formula	system	functional	remark	result
amorphous multicomponent oxide with In, Ga and Zn cations in a mole ratio of 3:1:1	In atom (bonded to 5 O; 3.57 Å from the defect) at an O vacancy holding one H (charge -1; as H on metal; the missing O was bonded to 2 In and 1 Ga; nearest metals Ga at 1.9 Å, In at 2.2 Å, In at 2.5 Å, In at 3.5 Å and In at 3.7 Å)	LAK on r2SCAN geometries	such values missed their lab check, which had only other elements; a learned potential made the glass; it may ionize in a larger cell; metals trap two of the electrons, and in HSE06 such forms are almost never as stable as charge +1	quadrupole coupling C_Q of ¹¹⁵In 198 MHz
amorphous In-Ga-Zn oxide (In:Ga:Zn = 2:2:1)	In atom (bonded to 6 O; 2.95 Å from the defect) at interstitial H (charge +1; as a hydroxyl; nearest metals Ga at 2.3 Å, Zn at 2.5 Å, Zn at 2.9 Å, In at 3.0 Å and In at 3.1 Å)	HSE06 on r2SCAN geometries	such values missed their lab check, which had only other elements; a learned potential made the glass	quadrupole coupling C_Q of ¹¹⁵In 185 MHz
a-In2O3	In atom (bonded to 5 O; 3.58 Å from the defect) at an O vacancy holding one H (charge +1; as H on metal; the missing O was bonded to 3 In; nearest metals In at 2.0 Å, In at 2.2 Å, In at 2.5 Å, In at 3.2 Å and In at 3.7 Å)	r2SCAN	such values missed their lab check, which had only other elements; a learned potential made the glass	quadrupole coupling C_Q of ¹¹⁵In -227 MHz; field-gradient asymmetry η 0.70
amorphous multicomponent oxide with In, Ga and Zn cations in a mole ratio of 5:1:3	In atom (bonded to 5 O at 2.06 to 2.53 Å), non-defective cell, melt-quench realization 2	HSE06 on r2SCAN geometries	such values missed their lab check, which had only other elements; a learned potential made the glass	quadrupole coupling C_Q of ¹¹⁵In 295 MHz
amorphous In-Ga-Zn oxide (In:Ga:Zn = 5:1:6)	In atom (bonded to 6 O at 2.17 to 2.38 Å), defect-free, quenched sample 1	r2SCAN	such values missed their lab check, which had only other elements; a learned potential made the glass	quadrupole coupling C_Q of ¹¹⁵In -162 MHz; field-gradient asymmetry η 0.58
a-InGaZnO4	In atom (bonded to 5 O; 3.23 Å from the defect) at an O vacancy (charge 0; the missing O was bonded to 3 In; nearest metals In at 1.7 Å, In at 1.8 Å, In at 2.1 Å, Zn at 3.1 Å and In at 3.2 Å)	LAK on r2SCAN geometries	such values missed their lab check, which had only other elements; a learned potential made the glass	quadrupole coupling C_Q of ¹¹⁵In 195 MHz
amorphous multicomponent oxide with In, Ga and Zn cations in a mole ratio of 2:1:1	In atom (bonded to 5 O; 3.36 Å from the defect) at interstitial H (charge +1; as a hydroxyl; nearest metals Ga at 2.3 Å, Zn at 2.5 Å, In at 2.7 Å, Ga at 2.7 Å and Zn at 2.8 Å)	LAK on r2SCAN geometries	such values missed their lab check, which had only other elements; a learned potential made the glass	quadrupole coupling C_Q of ¹¹⁵In 92 MHz
amorphous multicomponent oxide with In, Ga and Zn cations in a mole ratio of 2:3:1	In atom (bonded to 6 O; 3.89 Å from the defect) at an O vacancy (charge 0; the missing O was bonded to 1 In and 2 Ga; nearest metals Ga at 1.5 Å, Ga at 1.5 Å, In at 2.3 Å, Ga at 2.7 Å and Ga at 3.5 Å)	LAK on r2SCAN geometries	such values missed their lab check, which had only other elements; a learned potential made the glass	quadrupole coupling C_Q of ¹¹⁵In 306 MHz
amorphous multicomponent oxide with In, Ga and Zn cations in a mole ratio of 4:1:1	In atom (bonded to 6 O at 2.11 to 2.40 Å), non-defective cell, melt-quench realization 3	LAK on r2SCAN geometries	such values missed their lab check, which had only other elements; a learned potential made the glass	quadrupole coupling C_Q of ¹¹⁵In 80 MHz
amorphous In-Ga-Zn oxide (In:Ga:Zn = 3:1:2)	In atom (bonded to 5 O at 2.07 to 2.32 Å), defect-free, quenched sample 3	r2SCAN	such values missed their lab check, which had only other elements; a learned potential made the glass	quadrupole coupling C_Q of ¹¹⁵In -228 MHz; field-gradient asymmetry η 0.25
amorphous indium zinc oxide with an atomic In:Zn ratio of 1:1	In atom (bonded to 5 O; to 6 O without the defect; 2.31 Å from the defect) at an O vacancy (charge 0; the missing O was bonded to 1 In and 3 Zn; nearest metals Zn at 1.4 Å, Zn at 1.8 Å, Zn at 1.9 Å, In at 2.3 Å and Zn at 3.0 Å)	LAK on r2SCAN geometries	such values missed their lab check, which had only other elements; a learned potential made the glass; the sign means little, as η is near 1	quadrupole coupling C_Q of ¹¹⁵In 161 MHz
amorphous indium gallium oxide with an atomic In:Ga ratio of 3:1	In atom (bonded to 6 O at 2.12 to 2.30 Å), non-defective cell, melt-quench realization 4	r2SCAN with semicore states	such values missed their lab check, which had only other elements; a learned potential made the glass	quadrupole coupling C_Q of ¹¹⁵In 163 MHz
amorphous multicomponent oxide with In, Ga and Zn cations in a mole ratio of 1:1:2	In atom (bonded to 5 O at 2.06 to 2.29 Å), non-defective cell, melt-quench realization 2	LAK on r2SCAN geometries	such values missed their lab check, which had only other elements; a learned potential made the glass	quadrupole coupling C_Q of ¹¹⁵In -187 MHz
amorphous In-Ga-Zn oxide (In:Ga:Zn = 1:3:2)	In atom (bonded to 6 O; 3.89 Å from the defect) at an O vacancy (charge 0; the missing O was bonded to 1 Ga and 3 Zn; nearest metals Zn at 1.4 Å, Ga at 1.6 Å, Zn at 2.0 Å, Zn at 2.0 Å and Ga at 3.1 Å)	LAK on r2SCAN geometries	such values missed their lab check, which had only other elements; a learned potential made the glass; the sign means little, as η is near 1	quadrupole coupling C_Q of ¹¹⁵In 249 MHz
amorphous multicomponent oxide with In, Ga and Zn cations in a mole ratio of 3:2:1	In atom (bonded to 6 O at 2.11 to 2.39 Å), non-defective cell, melt-quench realization 2	LAK on r2SCAN geometries	such values missed their lab check, which had only other elements; a learned potential made the glass	quadrupole coupling C_Q of ¹¹⁵In -157 MHz
amorphous multicomponent oxide with In, Ga and Zn cations in a mole ratio of 2:1:2	In atom (bonded to 4 O; 2.44 Å from the defect) at interstitial H (charge +1; as a hydroxyl; nearest metals Ga at 2.4 Å, In at 2.4 Å, In at 2.7 Å, Zn at 2.8 Å and Zn at 3.0 Å)	LAK on r2SCAN geometries	such values missed their lab check, which had only other elements; a learned potential made the glass	quadrupole coupling C_Q of ¹¹⁵In 306 MHz